Computed values

We ran HSE06 on ScGaN2 (#164) (using the InGaN2 cell parameters) and found that its threshold energy for strong absorption (10 per micrometer) is 2.952 eV, its reflectivity at 589 nm is 26.82 %, its index of refraction at 589 nm is 3.148, its k at 589 nm is 0.048, its index of refraction at 193 nm is 2.875 and its k at 193 nm is 1.770.
When Fe2CoPd (Cmmm) is calculated with PET-OMat-S (machine-learned potential), the formation energy is 0.0 eV atom⁻¹.
In the lab, unstrained Bi2Te2Se (R-3m) shows a band gap of 0.3 eV. We ran HSE06+D3 on kawazulite (Bi2Te2Se) (+0.75% [1-100] uniaxial strain) and found that its theoretical lowest direct band-gap energy E_dir is 0.608 eV, its E_strained − E_unstrained is 0.363 meV/atom and its uniaxial stress (tension positive) is 0.466 GPa.
When MnFeGe (#59) (biaxially strained by +0.8% in the (001) plane) is calculated with MACE-MPA-0 (machine-learned potential), the average volume per atom is 13 Å³/atom.